Simulation summary

[rVV10] PbGeSe3 in P3m1, under biaxial strain of +3% in the (0001) plane, other dimensions fixed: electronic DOS in a window of about ±0.2 eV centered on the Fermi energy = 0.539 states/eV per atom, average in-plane stress (tensile positive) = 2.537 GPa
[PBE+D3(BJ)] WReSeTe3 in P3m1: electronic DOS in a window of about ±0.2 eV centered on the Fermi energy = 0.556 states/eV per atom